{"formula": "HfRhAl", "sg": "P-62m", "xc": "DFT (r2SCAN)", "mean imaginary dielectric constant ε₂ due to interband transitions at wavelengths of 800 to 2500 nm": 27}
{"formula": "Er2Mn3Si5", "sg": "P4/mnc", "xc": "DFT (r2SCAN)", "mean imaginary dielectric constant ε₂ due to interband transitions at wavelengths of 800 to 2500 nm": 31}
{"formula": "SrFe6Ge6", "sg": "P6/mmm", "xc": "DFT (r2SCAN)", "mean imaginary dielectric constant ε₂ due to interband transitions at wavelengths of 800 to 2500 nm": 38}
{"formula": "TaBe12", "sg": "I4/mmm", "xc": "DFT (r2SCAN)", "mean imaginary dielectric constant ε₂ due to interband transitions at wavelengths of 800 to 2500 nm": 23}
{"formula": "Pt2Cu3Au3", "sg": "Immm", "xc": "DFT (r2SCAN)", "mean imaginary dielectric constant ε₂ due to interband transitions at wavelengths of 800 to 2500 nm": 32}
{"formula": "Sr2AuZn4Si3", "sg": "P-4m2", "xc": "DFT (r2SCAN)", "mean imaginary dielectric constant ε₂ due to interband transitions at wavelengths of 800 to 2500 nm": 17}
{"formula": "BaLaSn", "sg": "I4/mmm", "xc": "DFT (r2SCAN)", "mean imaginary dielectric constant ε₂ due to interband transitions at wavelengths of 800 to 2500 nm": 18}
{"formula": "Ag2Au9Ge", "sg": "P4/mmm", "xc": "DFT (r2SCAN)", "mean imaginary dielectric constant ε₂ due to interband transitions at wavelengths of 800 to 2500 nm": 55}